When a N vacancy at the 180° domain wall on (10-10) in wurtzite GaN (IDB* zigzag inversion boundary, net charge +3 on the defect, defect density on the wall 1 per 99 Å², wall moving as a whole flat front) is calculated with r2SCAN+rVV10 (remark: not checked against measurements), the barrier for the same area of wall without the defect is 3.439 eV.
We ran rev-vdW-DF2//r2SCAN+rVV10 on the reaction Al(NH2)* + 2 F* → Al vacancy + AlF2(NH2)(g) at a top Al atom (originally bonded to 5 F) on α-AlF3(01-12) (CN = 5 site) (1.92 nm² surface cell) (remark: not checked against measurements) and found that its desorption energy of the etch product is 5.17 eV.
When an isolated neutral H–Lu atom pair (lowest potential curve found, separated-atom asymptote set to zero) is calculated with scalar-relativistic Hartree-Fock (remark: not checked against measurements), the interaction energy (0.07 Å apart) is 7823.9 eV, the interaction energy (0.1 Å apart) is 4465.1 eV, the interaction energy (0.125 Å apart) is 3067.0 eV, the interaction energy (0.15 Å apart) is 2209.3 eV, the interaction energy (0.2 Å apart) is 1238.2 eV and the interaction energy (0.25 Å apart) is 747.8 eV.
We ran r2SCAN + spin-orbit coupling on SnIrY [Pnma, #62] (relaxed using the r2SCAN functional, b the shortest axis and c the longest) and found that its mean Fermi velocity is 5.02 ×10⁵ m/s.
When a N interstitial defect in ZnGaInO4 [P2/m, #10] (ordered cation arrangement, net magnetization 1 μB (q = +2), 2 μB (q = +1), local-minimum rather than ground-state structure for q = +2) is calculated with HSE06 + one-dimensional multiphonon theory (remark: one charge is never the lowest (negative U); from an extrapolated curve; other routes probably dominate; such values missed their lab check badly, and real capture can be far faster), the direct multiphonon capture cross-section at 300 K (hole capture at charge +1) is 1.2e-22 cm², the direct multiphonon capture cross-section at 450 K (hole capture at charge +1) is 1.5e-21 cm², the direct multiphonon capture coefficient at 300 K (hole capture at charge +1) is 9.7e-16 cm³/s and the activation energy of the capture cross-section near 300 K (hole capture at charge +1) is 0.18 eV.
When N on O's site in amorphous In-Ga-Zn oxide (In:Ga:Zn = 5:1:3) (at an O site originally bonded to Zn at 1.91 Å, Zn at 1.99 Å, In at 2.25 Å) is calculated with HSE06 (remark: a learned potential made the glass; not checked against measurements, and a related check on crystals missed; the RPA puts such levels lower in energy; one site in one model), the transition level below conduction band (+1/-1) is 0.39 eV.
We ran LAK ΔSCF on r2SCAN geometries on an O atom (neighbours Zn at 2.05 Å (which has 5 O), In at 2.11 Å (4 O), In at 2.28 Å (6 O), In at 2.32 Å (4 O); 2.62 Å from the defect) at an O vacancy holding two H (charge 0; as two H on metals; the missing O was bonded to 4 In; nearest metals In at 2.1 Å, In at 2.2 Å, In at 2.2 Å, In at 2.3 Å and Zn at 3.5 Å) in amorphous indium zinc oxide with an atomic In:Zn ratio of 1:1 (remark: not checked against measurements; a learned potential made the glass) and found that its core-level O 1s binding-energy shift (relative to its element's mean in the defect-free film) is 0.03 eV.
When a free-standing (112)-oriented anatase TiO2 film (I41/amd, 6 cation layers thick) (1 H2O adsorbed on each surface per 29 Å² cell) is calculated with r2SCAN+rVV10 (remark: not checked against measurements), the change from the bulk in the spacing between cation layers 1 and 2 (counted from the surface, mean of both faces) is -1.6 %, the change from the bulk in the spacing between cation layers 2 and 3 (counted from the surface, mean of both faces) is -0.2 % and the change from the bulk in the spacing between cation layers 3 and 4 (counted from the surface, mean of both faces) is -0.5 %.
We ran r2SCAN on an extra Zn atom in amorphous fluorosilicate glass (SiOF) with 7% F (total cell charge +1, mean over cells of the lowest-energy site) (remark: the glass is a bond-switching model) and found that its Bader charge of Zn is 0.85 e and its net spin moment is 1 μB.
When the reaction Si-Si + HF → Si-F + H-Si of one molecule with one Si-Si bond in hydrogenated amorphous silicon carbide (SiC:H) with 42% H (modelled as Si40C44H60) (at one 2.49 Å bond picked for a low product, with the attacked Si bonded to 1 H, 2 C and 1 Si, and the leaving Si to 3 C and 1 Si at angles of 98°, 107° and 135° to the bond) is calculated with transition-state theory on r2SCAN+rVV10 (remark: not checked against measurements; the glass is a bond-switching model; may be several orders of magnitude too high; no tunnelling or back reaction), the log10 of the rate constant in s⁻¹ (once the molecule is beside the bond, 25 °C) is -19.6 and the log10 of the rate per bond in s⁻¹ (in equilibrium with the gas at 1 bar, 25 °C) is -20.6.
When a 5-atom W nucleus on low-cristobalite SiO2(101) covered with 4.9 Si-CH3 moieties per nm² (minimum-energy configuration found, non-reacted with the surface) is calculated with PBEsol (remark: the same calculation in r2SCAN+rVV10 missed its lab check), the energy per atom relative to the bulk metal is 4.07 eV and the binding energy per atom against free atoms (positive if bound) is 5.07 eV.
We ran r2SCAN molecular dynamics on one impact of a neutral 50 eV Ar atom on clean Cu(111) surface (incident perpendicular to a 0 K slab, targeted 0.1 Å from the middle of the widest opening between the top atoms, undeflected path passing 1.36 Å from one top Cu atom and 1.47 Å from another, depths positive below and negative above the uppermost host atom) (remark: one trajectory, not a mean) and found that its gain in potential energy (at 393.1 fs) is 15.24 eV.
When interstitial F in amorphous In-Ga-O with an In/Ga atomic ratio of 1/2 (net charge -1, twofold-coordinated fluoride, Ga–F = 1.92 Å, In–F = 2.14 Å) is calculated with r2SCAN (remark: a learned potential made the glass), the highest harmonic wavenumber of the defect's atoms, with the host held is 448 cm-1 and the Bader charge of that F is -0.79 e.
When a (210)-oriented Ta surface [Im-3m, #229] (unreconstructed (110) vicinal) is calculated with PBEsol (remark: not checked against measurements), the surface energy is 2.80 J/m2. In experiments on Ta (bcc, Im-3m), the mean surface energy is 2.8 J/m².
When an isolated neutral Rh–Lu atom pair (head-on approach along the lowest potential curve found, at the stated c.m. energy) is calculated with scalar-relativistic LDA (remark: not checked against measurements), the distance of closest approach (at 1000 eV) is 0.708 Å and the distance of closest approach (at 3000 eV) is 0.524 Å.
We ran r2SCAN + T-matrix and Boltzmann transport on an O interstitial defect in zinc-blende GeSi [F-43m, #216] (modeled as ordered, uncharged defects at 1E20/cm³) (remark: this method missed its lab check; the real, disordered material conducts heat much less well; rough, as an atom is too loosely held to be harmonic) and found that its lattice thermal conductivity at 300 K (with only the defect's force-constant change, as if it had no mass) is 65.2 W/(m K).
We ran PBEsol + Boltzmann transport on CrB-type CaSi [Cmcm] (remark: the same calculation in r2SCAN missed its lab check) and found that its phonon-limited resistivity at 673 K (along a) is 86.9 μΩ cm, its phonon-limited resistivity at 673 K (along b) is 136 μΩ cm, its phonon-limited resistivity at 673 K (along c) is 49.4 μΩ cm and its phonon-limited resistivity at 673 K (averaged over directions) is 76.7 μΩ cm.
We ran r2SCAN on an O atom (bonded to 2 In and 1 Ga; 2.69 Å from the defect) at an O vacancy holding two H (charge 0; as two H on metals; the missing O was bonded to 2 In and 2 Ga; nearest metals Ga at 2.1 Å, In at 2.1 Å, Ga at 2.2 Å, In at 2.5 Å and Ga at 3.3 Å) in amorphous indium gallium oxide with an atomic In:Ga ratio of 3:1 (remark: such values missed their lab check; a learned potential made the glass) and found that its quadrupole coupling C_Q of ¹⁷O is 4.22 MHz and its field-gradient asymmetry η is 0.28.
We ran r2SCAN on polar orthorhombic ZrO2 (S.G. 29, Pca21), 3.12% O site vacancies, uncompensated (film orientation: (111), biaxial strain: -2%, cell: Zr32O62, single domain, long axis: 1, polarization direction (fluorite reference): 3) (remark: not checked against measurements) and found that its elastic constant C11 is 402 GPa, its elastic constant C22 is 383 GPa, its elastic constant C33 is 336 GPa, its elastic constant C23 is 123 GPa, its elastic constant C13 is 124 GPa and its elastic constant C12 is 171 GPa.
When N2O on the bare ruthenium (0001) surface (coverage 0.99 per nm², reacted: split into N2 (on Ru) and O (on Ru), 1 N-O bond opened) is calculated with vdW-DF2 (remark: the same calculation in r2SCAN+rVV10 missed its lab check; other products may be lower), the reactive adsorption energy from the gas (negative if exothermic) is -4.04 eV.
We ran HISS on a near-interface Ge dangling-bond defect backed by one Ge and two Si at SiO2 on relaxed Si0.5Ge0.5(001) (0.9 Å into the Si0.5Ge0.5 from interface 1, total charge 0, reaction: Ge• + H2 → Ge-H + H) (remark: one path at one site in one model; the released atom ends up bonded, not free; the same calculation in HSE06 missed its lab check) and found that its energy of the initial state relative to the neutral dangling bond alone and H2 in the gas is 0.03 eV, its energy of the transition state relative to the neutral dangling bond alone and H2 in the gas is 1.38 eV, its energy of the final state relative to the neutral dangling bond alone and H2 in the gas is 0.12 eV and its reaction energy from separated reactants to separated products is 1.19 eV.
We ran RPBE ΔSCF on r2SCAN+rVV10 geometries on a Si atom (in ClSi; bonded to Cl, and to 2 Ru and Al of the surface) of reacted SiCl2 (split into ClSi (on Al and Ru) and Cl (on Al and Ru)) on clean (110) surface of RuAl (coverage = 1.00/nm2) (remark: its lab check passed, but had no case like this; other products may be lower) and found that its core-level Si 2p3/2 binding energy (from the Fermi level, calibrated to one measured line) is 99.67 eV.
We ran r2SCAN+rVV10 on an isolated slab with 6 metal-atom layers built from bulk ferroelectric Pca21 HfO2 in the (010) orientation (bulk P along [001], H2O surface density of 2 per 26 Å² on each of the two faces) (remark: not checked against measurements) and found that its mean bond length in cation layer 1 (counted from the surface, mean of both faces) is 2.119 Å, its mean bond length in cation layer 2 (counted from the surface, mean of both faces) is 2.132 Å and its mean bond length in cation layer 3 (counted from the surface, mean of both faces) is 2.132 Å.
We ran transition-state theory on r2SCAN+rVV10 (no better than guessing on published processes) on the initial uptake of bis(ethylcyclopentadienyl)ruthenium after the inhibitor bis(dimethylamino)dimethylsilane (100 Pa; a layer with a one-molecule gap in each cell wherever it stays) on adsorbate-free TiN(100) versus a-Si3N4 with coverages of 4.3 NH2 nm⁻² and 4.3 NH nm⁻² (under 10 Pa of precursor) (remark: this method missed its lab check on sticking probabilities; first steps on ideal surfaces, not a film's selectivity; one patch of a glass that a learned potential made; the limits are for a further step that takes 1 s or no time; the slab has a lower form; this approach missed its lab check on selectivity; uptake on Si3N4 is rough; uptake on TiN(100) is rough) and found that its lower limit of log10 of the uptake rate on TiN(100) over that on Si3N4 (350 °C) is 11.4 and its upper limit of log10 of the uptake rate on TiN(100) over that on Si3N4 (350 °C) is 15.0.